Calculated properties

formula, space group, system, measured, theory, result
VOsLi2O6, "R3, #146", -, -, DFT (r2SCAN), density ρ 6.14 g cm⁻³; energy above the lowest-energy combination of other phases 64 meV atom⁻¹; cohesive energy 5.27 eV atom⁻¹
CsSbF6 (caesium hexafluoroantimonate), "R-3, #148", -, -, DFT (r2SCAN), density ρ 4.23 g cm⁻³; energy above the lowest-energy combination of other phases -99 meV atom⁻¹; cohesive energy 3.86 eV atom⁻¹
Pt5Ir2Ni7Ta6, "Cm, #8", -, -, DFT (r2SCAN), density ρ 16.73 g cm⁻³; cohesive energy 6.70 eV atom⁻¹; electronic density of states at the Fermi level N(EF) 0.399 per eV per atom
Sr3Ho2O6, R-3c, -, -, hybrid DFT (HSE06), density ρ 6.57 g cm⁻³; energy above the lowest-energy combination of other phases 108 meV atom⁻¹
YbTaO4 (ytterbium orthotantalate), "C2/c, #15", -, -, DFT (r2SCAN), density ρ 9.74 g cm⁻³; energy above the lowest-energy combination of other phases -55 meV atom⁻¹; cohesive energy 6.92 eV atom⁻¹
Mn3NiAc4O12, "P4/m, #83", -, -, r²SCAN+U, density ρ 8.89 g cm⁻³; energy above the lowest-energy combination of other phases -1 meV atom⁻¹; electronic density of states at the Fermi level N(EF) 0.06 per eV per atom
AgKO2, "C2/m, #12", -, -, DFT (r2SCAN), density ρ 4.57 g cm⁻³; energy above the lowest-energy combination of other phases 12 meV atom⁻¹; cohesive energy 3.12 eV atom⁻¹
CrAgF5, "C2/c, #15", -, -, DFT (r2SCAN), density ρ 4.30 g cm⁻³; energy above the lowest-energy combination of other phases 11 meV atom⁻¹; cohesive energy 3.87 eV atom⁻¹
Ni4Mg2GeO8, "I4/mmm, #139", -, -, DFT (PBEsol), density ρ 5.66 g cm⁻³
Sn5Ag6Se8, "P3m1, #156", -, -, DFT (PBE), density ρ 6.46 g cm⁻³; energy above the lowest-energy combination of other phases 42 meV atom⁻¹; cohesive energy 2.97 eV atom⁻¹
GeH (germanium monohydride), "I213, #199", -, -, DFT (r2SCAN), density ρ 3.67 g cm⁻³; energy above the lowest-energy combination of other phases 118 meV atom⁻¹; cohesive energy 2.99 eV atom⁻¹
CuV2O6 (copper(II) metavanadate), "Pm, #6", -, -, r²SCAN+U, density ρ 4.30 g cm⁻³; energy above the lowest-energy combination of other phases 80 meV atom⁻¹
Ba3AsI3, "I4132, #214", -, -, r²SCAN+rVV10, density ρ 4.52 g cm⁻³; energy above the lowest-energy combination of other phases 24 meV atom⁻¹; cohesive energy 3.89 eV atom⁻¹
BeTh2SiC, "R3m, #160", NSP calculation, -, DFT (r2SCAN), density ρ 8.87 g cm⁻³; cohesive energy 6.16 eV atom⁻¹; electronic density of states at the Fermi level N(EF) 0.26 per eV per atom
YKCs2Br6, "Fm-3m, #225", -, -, r²SCAN+rVV10, density ρ 3.68 g cm⁻³; cohesive energy 3.68 eV atom⁻¹
W2ReCo, Cmcm, -, -, DFT (r2SCAN), density ρ 17.53 g cm⁻³; energy above the lowest-energy combination of other phases 160 meV atom⁻¹; cohesive energy 6.90 eV atom⁻¹; electronic density of states at the Fermi level N(EF) 0.69 per eV per atom
Sn2MgCa3, "I-42d, #122", -, -, DFT (r2SCAN), density ρ 3.19 g cm⁻³; energy above the lowest-energy combination of other phases 83 meV atom⁻¹; cohesive energy 3.04 eV atom⁻¹
Al2ZrSc, "R3m, #160", -, -, DFT (r2SCAN), density ρ 4.09 g cm⁻³; energy above the lowest-energy combination of other phases 13 meV atom⁻¹; cohesive energy 4.72 eV atom⁻¹; electronic density of states at the Fermi level N(EF) 0.53 per eV per atom
Zn2ICl, "P3m1, #156", -, -, r²SCAN+rVV10, density ρ 4.48 g cm⁻³; energy above the lowest-energy combination of other phases 164 meV atom⁻¹; cohesive energy 2.16 eV atom⁻¹
RbN3 (rubidium azide), "R-3m, #166", -, "RbN3 (tetragonal, I4/mcm): density 2.79 g/cm³ (298 K)", DFT (r2SCAN), density ρ 2.24 g cm⁻³; cohesive energy 3.93 eV atom⁻¹
Al3NiTa2, "P63/mmc, #194", -, -, DFT (PBE), density ρ 9.35 g cm⁻³; energy above the lowest-energy combination of other phases -64 meV atom⁻¹; cohesive energy 5.69 eV atom⁻¹; electronic density of states at the Fermi level N(EF) 0.30 per eV per atom
BaCuAl4Ge2, P4/mmm, -, -, DFT (r2SCAN), density ρ 4.57 g cm⁻³; energy above the lowest-energy combination of other phases -1 meV atom⁻¹; cohesive energy 3.90 eV atom⁻¹; electronic density of states at the Fermi level N(EF) 0.20 per eV per atom
ZrCa2TeO6, "R3, #146", -, -, DFT (r2SCAN), density ρ 4.78 g cm⁻³; cohesive energy 5.61 eV atom⁻¹
Mg3TeS2, "P42/mnm, #136", -, -, DFT (r2SCAN), density ρ 2.71 g cm⁻³; energy above the lowest-energy combination of other phases 68 meV atom⁻¹; cohesive energy 3.62 eV atom⁻¹